crystal & system & method & remark & ΔE$_{tot}$ w.r.t. the polar polymorph [meV per 5-atom cell] \\
\hline
monolayer of GaInTe$_{3}$ adopting the α-In$_{2}$Se$_{3}$ structure, layer sequence Te–In–Te–Ga–Te from top to bottom & the polar form is the one with its fourfold metal below, in a form with the polarity reversed, on its own relaxed lattice & LDA & not checked against measurements; the gap closes away from the polar form, so it's sensitive to the k-mesh & 289.90 \\
monolayer of AlInS$_{3}$ adopting the α-In$_{2}$Se$_{3}$ structure, layer sequence S–In–S–Al–S from top to bottom & the polar form is the one with its fourfold metal below, in a form with the polarity reversed, on its own relaxed lattice & r²SCAN & not checked against measurements & 286.88 \\
α-In$_{2}$Se$_{3}$-type monolayer of Al$_{2}$SeTe$_{2}$ (Se-Al-Te-Al-Te from the bottom) & the polar form is the one with its fourfold metal below, in the reversed form with its fourfold metal above, on the polar form's lattice & LDA & not checked against measurements; the gap closes away from the polar form, so it's sensitive to the k-mesh & 76.80 \\
monolayer Ga$_{2}$S$_{2}$Se in the α-In$_{2}$Se$_{3}$ structure with atomic sequence S–Ga–Se–Ga–S from bottom to top & in a form with both metals fourfold, on the polar form's lattice & r²SCAN & not checked against measurements & 54.78 \\